| Crystal | Case | Theory | Remark | Result |
|---|---|---|---|---|
| Al-doped rutile TiO$_2$ with 2 Al replacing Ti and 1 O vacancy per 16 formula units | lowest-energy config. found, (001) film, ε$_{biaxial}$ = +1%, SG Cm | r2SCAN+rVV10 | not checked against measurements; the rutile cell can't hold a distortion that may lower it | strain energy referenced to the fully relaxed, stress-free cell 6.6 meV per formula unit; mean in-plane stress (positive for tension) 3.2 GPa |
| rutile TiO2 | (001) film strained 50% of the way to the lattice of IrO2, space group P42/mnm | r2SCAN+rVV10 | not checked against measurements | strain energy referenced to the fully relaxed, stress-free cell 11.0 meV per formula unit; mean in-plane stress (positive for tension) -4.9 GPa; externally imposed biaxial lattice strain (tension taken as positive) -1.20 % |
| TiO$_2$ (structure type: anatase) | epitaxial (112) film, 0% in-plane biaxial strain, I41/amd symmetry | r2SCAN+rVV10 | not checked against measurements | strain energy referenced to the fully relaxed, stress-free cell 0.0 meV per formula unit; mean in-plane stress (positive for tension) 0.0 GPa |
| rutile TiO2 | (001) film strained 50% of the way to the lattice of WO2, space group I-4 | r2SCAN+rVV10 | not checked against measurements | strain energy referenced to the fully relaxed, stress-free cell 67.4 meV per formula unit; mean in-plane stress (positive for tension) 9.0 GPa; externally imposed biaxial lattice strain (tension taken as positive) 3.31 % |
| Ba-substituted perovskite SrTiO$_3$ (3 Ba on Sr sites per 4 formula units) | lowest arrangement found, (110) film at 0% biaxial strain, space group Pm | r2SCAN+rVV10 | not checked against measurements; for one orientation of the dopants | strain energy referenced to the fully relaxed, stress-free cell -0.2 meV per formula unit; mean in-plane stress (positive for tension) 0.2 GPa |
| rutile-type TiO$_2$ | C2/m structure, constrained to the RhO$_2$ lattice in the (111) film plane | DFT-LDA | not checked against measurements; its symmetry isn't settled | strain energy referenced to the fully relaxed, stress-free cell 31.4 meV per formula unit; mean in-plane stress (positive for tension) -5.4 GPa; strain applied to the film plane via the basal-plane lattice parameter (tension positive) -2.71 %; in-plane strain imposed via lattice parameter c (positive = tensile) 4.85 % |
| zirconium-alloyed rutile TiO$_2$ containing 1 Zr in place of Ti per 8 formula units | epitaxial (001) film, -2% in-plane biaxial strain, C2/m symmetry | GGA-PBEsol | not checked against measurements | strain energy referenced to the fully relaxed, stress-free cell 27.5 meV per formula unit; mean in-plane stress (positive for tension) -7.2 GPa |
| rutile TiO$_2$ with 1 Al_Ti and 1 H_i per 8-f.u. cell | lowest-energy configuration found, (110) film coherently strained to SnO$_2$, space group P1 | r2SCAN+rVV10 | not checked against measurements | strain energy referenced to the fully relaxed, stress-free cell 286.2 meV per formula unit; mean in-plane stress (positive for tension) 17.1 GPa; strain applied to the film plane via the basal-plane lattice parameter (tension positive) 3.68 %; in-plane strain imposed via lattice parameter c (positive = tensile) 8.79 % |
| perovskite modification of LaScO$_3$ | (110)-oriented film under -2% biaxial strain, Pnma phase | GGA-PBEsol | not checked against measurements | strain energy referenced to the fully relaxed, stress-free cell 25.3 meV per formula unit; mean in-plane stress (positive for tension) -4.3 GPa |
| (Al, F) co-doped rutile TiO$_2$ with 1 Al replacing Ti and 1 F replacing O in 8 formula units | lowest-energy configuration found, (110) film epitaxially strained to IrO$_2$, space group Cm | DFT-LDA | not checked against measurements | strain energy referenced to the fully relaxed, stress-free cell 159.1 meV per formula unit; mean in-plane stress (positive for tension) 9.0 GPa; strain applied to the film plane via the basal-plane lattice parameter (tension positive) -2.15 %; in-plane strain imposed via lattice parameter c (positive = tensile) 7.73 % |
| Al-doped rutile TiO$_2$ with 2 Al replacing Ti and 1 O vacancy per 8 formula units | lowest arrangement found, (110) film strained 50% of the way to the lattice of RuO2, space group Cm | DFT-LDA | not checked against measurements | strain energy referenced to the fully relaxed, stress-free cell 19.1 meV per formula unit; mean in-plane stress (positive for tension) 4.1 GPa; strain applied to the film plane via the basal-plane lattice parameter (tension positive) -0.82 %; in-plane strain imposed via lattice parameter c (positive = tensile) 2.57 % |
| RP-type layered perovskite Ba$_2$TiO$_4$ | (001) film at +2% biaxial strain, space group Cmcm | DFT-LDA | not checked against measurements | strain energy referenced to the fully relaxed, stress-free cell 48.5 meV per formula unit; mean in-plane stress (positive for tension) 3.3 GPa |
| rock-salt MgO with 2 Be for Mg in 16 formula units | one quasi-random cell, (001) film clamped to the lattice of VN, space group P1 | r2SCAN+rVV10 | not checked against measurements | strain energy referenced to the fully relaxed, stress-free cell 10.8 meV per formula unit; mean in-plane stress (positive for tension) -5.6 GPa; externally imposed biaxial lattice strain (tension taken as positive) -1.76 % |
| tin-alloyed rutile TiO$_2$ containing 1 Sn in place of Ti per 8 formula units | epitaxial (001) film, +2% in-plane biaxial strain, P-1 symmetry | DFT-LDA | not checked against measurements | strain energy referenced to the fully relaxed, stress-free cell 27.0 meV per formula unit; mean in-plane stress (positive for tension) 6.5 GPa |
| Zr-substituted perovskite SrTiO$_3$ (1 Zr on Ti sites per 4 formula units) | (111) epilayer with +2% biaxial strain, sp. gr. P1 | GGA-PBEsol | not checked against measurements; for one orientation of the dopants | strain energy referenced to the fully relaxed, stress-free cell 43.2 meV per formula unit; mean in-plane stress (positive for tension) 5.5 GPa |
| rocksalt-structured MgO | epitaxial (001) film, -2% in-plane biaxial strain, I4/mmm symmetry | r2SCAN+rVV10 | not checked against measurements | strain energy referenced to the fully relaxed, stress-free cell 18.3 meV per formula unit; mean in-plane stress (positive for tension) -8.4 GPa |
| Ba-substituted perovskite SrTiO$_3$ (4 Ba on Sr sites per 8 formula units) | one quasi-random cell, (110) film at +2% biaxial strain, space group Cc | DFT-LDA | not checked against measurements; for one orientation of the dopants | strain energy referenced to the fully relaxed, stress-free cell 44.3 meV per formula unit; mean in-plane stress (positive for tension) 5.7 GPa |
| rutile-type TiO$_2$ | (110) film clamped to the lattice of RuO2, space group Cmm2 | DFT-LDA | not checked against measurements | strain energy referenced to the fully relaxed, stress-free cell 95.4 meV per formula unit; mean in-plane stress (positive for tension) 4.5 GPa; strain applied to the film plane via the basal-plane lattice parameter (tension positive) -2.67 %; in-plane strain imposed via lattice parameter c (positive = tensile) 5.42 % |
| rutile TiO2 with 1 Si for Ti in 8 formula units | (001) film at -2% biaxial strain, space group C2/m | GGA-PBEsol | not checked against measurements | strain energy referenced to the fully relaxed, stress-free cell 26.7 meV per formula unit; mean in-plane stress (positive for tension) -7.4 GPa |
| Ba-substituted perovskite SrTiO$_3$ (1 Ba on Sr sites per 4 formula units) | epitaxial (001) film, -1% in-plane biaxial strain, P4mm symmetry | r2SCAN+rVV10 | not checked against measurements; for one orientation of the dopants | strain energy referenced to the fully relaxed, stress-free cell 9.5 meV per formula unit; mean in-plane stress (positive for tension) -2.9 GPa |
| perovskite modification of SrSnO$_3$ | epitaxial (001) film, -1% in-plane biaxial strain, P21/m symmetry | GGA-PBEsol | not checked against measurements | strain energy referenced to the fully relaxed, stress-free cell 10.8 meV per formula unit; mean in-plane stress (positive for tension) -2.7 GPa |
| RP-type layered perovskite Sr$_3$Hf$_2$O$_7$ | epitaxial (001) film, -2% in-plane biaxial strain, C2/c symmetry | GGA-PBEsol | not checked against measurements | strain energy referenced to the fully relaxed, stress-free cell 90.5 meV per formula unit; mean in-plane stress (positive for tension) -3.2 GPa |
| TiO$_2$ (structure type: anatase) | I41/amd structure, constrained to the LaNiO$_3$ lattice in the (001) film plane | r2SCAN+rVV10 | not checked against measurements | strain energy referenced to the fully relaxed, stress-free cell 4.4 meV per formula unit; mean in-plane stress (positive for tension) 2.6 GPa; externally imposed biaxial lattice strain (tension taken as positive) 0.82 % |
| Hf-substituted perovskite SrTiO$_3$ (1 Hf on Ti sites per 4 formula units) | P4 phase, epitaxially strained in the (001) plane to match LaNiO$_3$ | r2SCAN+rVV10 | not checked against measurements; for one orientation of the dopants | strain energy referenced to the fully relaxed, stress-free cell 116.8 meV per formula unit; mean in-plane stress (positive for tension) -10.5 GPa; externally imposed biaxial lattice strain (tension taken as positive) -3.55 % |